DFT results

formula	system	theory	remark	energy of the segregated solute minus that of the solute on a substitutional site in bulk NiSi [eV]
substitutional Al on Ni sites at the (101) twin boundary of MnP-type NiSi	substitutional at the most compressed Ni site, one solute per 1.01 nm²	r²SCAN	not checked against measurements	-0.13